Computed values

With mBEEF, we obtain for Na2AgCuTe2 (P-6m2) an effective mass of electrons of 0.08 m_e.

Calculations on Hg2Te2SeS3 (Cm) with LDA (remark: doubtful: it includes the strain energy of another functional's geometry) yield an E_f of -0.12 eV/atom.

With HSE06, we obtain for InGa3AlAs2Sb3 (Cm) (at 3 GPa) a length of lattice vector a of 13.88 Å, a b of 4.198 Å, a c-axis length of 10.32 Å, a mass density of 5.485 g/cm3, a mean nearest-neighbour distance of 2.526 Å and a d_min(In–first shell) of 2.732 Å.

Calculations on InAu2Sb (Pm) (+1.5% uniaxial strain along [010], other dimensions held) with HSE06 (remark: doubtful: it relaxed to a cell whose proportions differ from the given one's by over 8%; without LO-TO splitting) yield a maximum zone-center phonon frequency (no LO-TO splitting) of 137 cm-1.